First-principles data

| formula | symmetry | system | method | remark | result |
|---|---|---|---|---|---|
| amorphous In-Ga oxide (In:Ga = 1:5) | - | O atom (bonded to 3 Ga at 1.88 to 1.96 Å), defect-free, quenched sample 6 | HSE06 on r2SCAN geometries | such values missed their lab check; a learned potential made the glass | C_Q(¹⁷O) 5.92 MHz |
| monoclinic HfO$_{2}$ | P2$_{1}$/c | (In$_{\mathrm{Hf}}$–In$_{\mathrm{Hf}}$) defect complex, ground-state structure at each charge state q | DD-r2SCAN | the pair may not be bound; not checked against measurements | V$_{rel}$ (q = -2, E$_{F}$ = VBM) 8.6 Å3; charge-state -2 relaxation volume, Fermi level pinned to the conduction band edge 6.1 Å3; strain derivative of the defect formation energy, dE_f/dε, for biaxial tension in the (001) plane, q = -2, E$_{F}$ at the VBM -147 meV/%; rate of change of formation energy with axial tensile strain, stress applied along [100] only, charge -2, electron chemical potential at the valence band maximum -125 meV/% |
| initially bare Rh(111), after adsorbing 1.3 F per nm² | - | 0.75 nm² cell | r2SCAN+rVV10 | from a provisional projection; its electronic state is in doubt; r2SCAN+rVV10's magnetism here may be an artefact | mean ICOHP in the starting surface of the rhodium–rhodium back bonds that remain intact, surface Rh subsequently bonded to 1 added F -1.27 eV; final-state average ICOHP of the unbroken back bonds to Rh of surface Rh atoms having 1 added F neighbors -1.19 eV |
| hydroxylated α-Al$_{2}$O$_{3}$(0001) (15.3 bridging OH/nm²) | - | band of the O-H stretch of hydrogen-bonded OH bonded to three Al (one mode per cell) at the reacting site after the step O-SiMe3* + Al2Me6 → O-Al2Me5* + SiMe4 (earlier: SiMe3(NMe2) binds at O-H and loses NMe2 as HNMe2), slab model with a cell area of 1.4 nm² | r2SCAN+rVV10 | not checked against measurements; the product may have lower forms | infrared intensity per cell for polarization perpendicular to the surface 3.0 km/mol |
| gaseous Mo(NtBu)2Br | - | name: bromobis(tert-butylimido)molybdenum | G0W0@ωB97X-D3(BJ)//ωB97X-D3(BJ) | not checked against measurements | electron binding energy of occupied level 7, numbered downward from the highest with degenerate levels taken together 10.7 eV; electron binding energy of occupied level 8, numbered downward from the highest with degenerate levels taken together 11.7 eV; electron binding energy of occupied level 9, numbered downward from the highest with degenerate levels taken together 12.0 eV; electron binding energy of occupied level 10, numbered downward from the highest with degenerate levels taken together 12.5 eV; electron binding energy of occupied level 11, numbered downward from the highest with degenerate levels taken together 13.0 eV; electron binding energy of occupied level 12, numbered downward from the highest with degenerate levels taken together 13.3 eV |
| a-Ga-Zn-O (cation ratio Ga:Zn = 1:1) | - | O atom (bonded to 2 Ga and 1 Zn; to 2 Ga and 2 Zn without the defect; 3.32 Å from the defect) at interstitial H (charge -1; as H on metal; nearest metals Zn at 1.7 Å, Zn at 1.7 Å, Ga at 3.1 Å, Ga at 3.2 Å and Ga at 3.4 Å) | r²SCAN | such values missed their lab check; a learned potential made the glass; usually not the lowest form at this charge | C_Q(¹⁷O) 3.51 MHz; quadrupole asymmetry parameter η 0.56 |
| hexagonal La$_{2}$O$_{3}$ | - | (N$_{\mathrm{O}}$–N$_{\mathrm{O}}$) defect complex, charge -1, spin 1/2, on the O site with 6 La at a mean 2.73 Å and the O site with 4 La at a mean 2.39 Å, about Cs symmetry, nucleus: La with 6 O at 2.37 to 2.76 Å and 1 N at 2.75 Å, 2.75 Å from the atom with the most spin | PBEsol on HSE06 geometries | this charge is never the stable one | site spin magnetisation (Voronoi-cell integration) -0.002 electrons |
| adsorbate-free β-Ga$_{2}$O$_{3}$(010) | - | reaction TiCl4 → TiCl3* + Cl* (dissociative adsorption), 1.37 nm² simulation cell | r2SCAN+rVV10 | other bonds change too; the saddle covers only a later part of the step | net Bader charge of the reacting Ga atom at the saddle point 1.88 e; net Bader charge of the reacting O atom at the saddle point -1.26 e; net Bader charge of the reacting Ti atom at the saddle point 2.16 e; net Bader charge of the reacting Cl atom at the saddle point -0.59 e |
| β-Si3N4(0001) with 6.0 NH2 and 6.0 NH per nm² | - | reaction N-H* + BF3 → N-BF2* + HF (first ligand exchange), 1.50 nm² cell | r2SCAN+rVV10 | not checked against measurements | E$_{ads}$ before reaction (negative = bound) -1.48 eV; final-state energy with the by-product desorbed, referenced to the isolated reactants 0.04 eV; reaction energy ΔE from non-interacting reactants to adsorbed products, desorption not included -0.28 eV; desorption energy of the gas-phase product 0.32 eV |
| the reaction CpH* → (Cp)* + H* on Pt(111) | - | - | rev-vdW-DF2 | this method missed its lab check | transition-state energy relative to the adsorbed reactant 0.78 eV; saddle-point energy with respect to the gaseous reactant -1.59 eV |
| Ni segregated to the coincidence interface between Mo(110) and TiN(001) | - | solute coverage 1 atom per 0.84 nm², 12:10 coincidence cell, 26.2° rotation, TiN strained -1.9% and -4.1% | r²SCAN | this method missed its lab check; an idealized interface, with no sites tried inside the TiN; the fracture surfaces are metastable | Rice-Wang change in work of separation per solute atom, solute on the Mo fracture surface (negative if embrittling) -0.42 eV; solute-induced change in work of separation, with the solute on the Mo side after fracture -0.08 J/m2 |
| tetragonal MgZnSe$_{2}$ | P$\bar{4}$m2 | Ir$_{\mathrm{Zn}}$ defect, alloy with an ordered atomic arrangement | HSE | - | ZPL (e⁻ capture at q = +1) 1.97 eV; Franck-Condon shift d$_{FC}$ for capture of an electron by a center of charge +1 0.48 eV; average phonon energy for electron capture in charge state +1 26 meV; lower bound on the HR factor for electron capture at charge +1 18.7; classical energy barrier to non-radiative electron capture by the defect in charge state +1 1.16 eV; PL band maximum ħω_max for radiative capture of a CBM electron in charge state +1 1.49 eV |
| cubic OsAl | Pm$\bar{3}$m | vacancy-assisted Hf migration, starting from an Hf_Os–V_Os pair, whose minimum-energy arrangement puts Hf on the Al sublattice | RPBE on r2SCAN geometries | the same calculation in r2SCAN missed its lab check; an upper bound | extrinsic diffusion activation energy (fixed vacancy concentration) 2.69 eV |
| cubic AlAs | F$\bar{4}$3m | under (001)[110] shear, all other stress components relaxed | GGA-PBEsol | not checked against measurements | engineering shear strain at peak shear stress 29.9 % |
| an O vacancy near the interface of SiO2 on Si(001) | - | 0.0 Å into the Si from interface 1, total charge 0, reaction: among the atoms of Si-Si + HCl, a step that breaks Si-Si and Cl-H and forms Si-H, Si-H and Si-Cl | HSE | one path at one site in one model; a more direct path may be much lower; not checked against measurements | E$_{TS}$ − E$_{IS}$ 1.18 eV; activation energy for the reverse reaction, E$_{a}$,r 0.55 eV |
| dissociation of adsorbed Si$_{2}$H$_{6}$ into SiH$_{3}$SiH$_{2}$* and H* on Ir(211) bearing 1.6 hexafluoroacetylacetonate per nm² | - | 1.82 nm² cell, hfac: hexafluoroacetylacetonate | r2SCAN+rVV10//rev-vdW-DF2 | the same calculation in rev-vdW-DF2 missed its lab check on clean surfaces' barriers; it may split as it lands | transition-state energy relative to the adsorbed reactant 0.04 eV |
| amorphous InGaZnO$_{4}$ surface carrying 6.9 × 10¹⁴ OH/cm² | - | band of the Ga-O stretch of O bonded to Ga and Mo (mixed with the Mo-O stretch of O bonded to Ga and Mo; one mode per cell) at the reacting site before the step O-MoO2Cl* + H2O → O-MoO2(OH)* + HCl (earlier: MoO2Cl2 binds at O-H and loses Cl as HCl), slab model with a cell area of 1.2 nm² | r2SCAN+rVV10 | such values missed their lab check in r2SCAN+rVV10; one small patch, and a learned potential made the glass; less sure, as it couples to atoms that were held | harmonic normal-mode frequency 484 cm^-1; ν̃_harm with H replaced by ²H 479 cm^-1 |
| Ti(CH$_{3}$)Cl$_{3}$* + SiI$_{3}$* -> Ti(CH$_{3}$)Cl$_{2}$* + SiClI$_{3}$* on Si/Ti-terminated Ti$_{5}$Si$_{3}$ (0001) | - | - | harmonic transition-state theory on rev-vdW-DF2 | this method missed its lab check on barriers; the program warned about an electronic state; an adsorbed state has a lower form, perhaps behind a barrier; a pose with a barely broken bond is lower; only an estimate, as no saddle converged | log10 of the site-normalized backward rate constant in s⁻¹ at unit coverages, 300 °C 10.3 |
| a-Ga-Zn-O (cation ratio Ga:Zn = 2:1) | - | O atom (neighbours Ga at 1.90 Å (which has 4 O), Ga at 1.94 Å (4 O), Zn at 2.00 Å (4 O); 1.95 Å from the defect) at an O vacancy (charge +2; the missing O was bonded to 2 Ga and 1 Zn; nearest metals Zn at 1.8 Å, Ga at 2.1 Å, Ga at 2.6 Å, Zn at 3.0 Å and Ga at 3.3 Å), smeared by 1 eV, energy axis anchored to the peak position measured for ZnO | r2SCAN with half a core hole | such values missed their lab check; a learned potential made the glass | X-ray absorption onset E$_{onset}$ at the O K edge (0.25 Mb criterion) 532.48 eV; intensity-weighted mean energy of the O K-edge absorption (528–548 eV) 538.72 eV; location of the 1st of 3 maxima in the O K-edge absorption cross-section 534.5 eV; absorption peak position E$_{peak}$ at the O K edge (peak 2 of 3) 537.7 eV; energy of the 3rd of 3 peaks in the O K-edge XAS spectrum 542.1 eV |
| the aqueous cleavage of the Sc-N bond of Sc(OH)2(H2O)-NHSc(OH)2(H2O) (a cluster model of ScN) by HCl | - | 3 further explicit waters, etchant at 1 mol/L, its parts already together, a path on which the metal first binds the new group | ωB97M-V/C-PCM//B3LYP-D4 | this method missed its lab check; the metal has fewer neighbors than in many solids, so may react far more easily than its film; the metal may hold too few waters; ωB97M-V's barriers on metals are below measured ones; forms with a further bridge, which can be much lower, were left out | log10(k$_{Eyring}$/s⁻¹) per bond at 25 °C with 1 mol/L pre-associated etchant -0.3 |
| the reaction Ru(cymene)(chd)* → Ru(chd)* + cymene* on Ru(10-15) precovered with 0.6 cymene per nm² | - | 1.69 nm² cell, chd: 1,3-cyclohexadiene, cymene: p-cymene | r2SCAN+rVV10//rev-vdW-DF2 | the same calculation in rev-vdW-DF2 missed its lab check on clean surfaces' barriers; an adsorbate's ring lies on the surface, and has nearly left its metal; it may split as it lands; the barrier may be far too high, as the path may not begin at the reactant's lowest pose; the search may have missed a lower arrangement of the layer | transition-state energy relative to the adsorbed reactant 0.81 eV |
| gaseous RuBr2(CO)4 | - | name: dibromotetracarbonylruthenium | G0W0@ωB97X-D3(BJ)//ωB97X-D3(BJ) | not checked against measurements | electron binding energy of occupied level 13, numbered downward from the highest with degenerate levels taken together 20.2 eV; electron binding energy of occupied level 14, numbered downward from the highest with degenerate levels taken together 20.4 eV; electron binding energy of occupied level 15, numbered downward from the highest with degenerate levels taken together 22.8 eV; electron binding energy of occupied level 16, numbered downward from the highest with degenerate levels taken together 36.4 eV |
| non-crystalline In–Ga–Zn oxide with [In]:[Ga]:[Zn] = 1:2:1 | - | Zn atom (bonded to 4 O; 3.48 Å from the defect) at interstitial H (charge -1; as H on metal; nearest metals Zn at 1.6 Å, Zn at 1.8 Å, Zn at 2.9 Å, In at 3.3 Å and Ga at 3.5 Å) | r²SCAN | not checked against measurements; a learned potential made the glass; usually not the lowest form at this charge; includes a lasting rearrangement of the glass; without the cell's charged background, about 0.2 eV higher per unit of positive charge; with the core hole its sign may differ | initial-state Zn 1s core-level binding energy shift relative to the Zn average in the defect-free film 0.25 eV; change in the atom's initial-state Zn 1s binding energy on introducing the defect -0.09 eV |
| H-adsorbed Ag(111) (θ = 4.6 H/nm², initially adsorbate-free surface) | - | in-plane supercell area: 0.86 nm2 | rev-vdW-DF2//r2SCAN+rVV10 | r2SCAN+rVV10 missed its lab check on level shifts | surface work function 4.86 eV; Δφ vs. the unmodified surface 0.12 eV |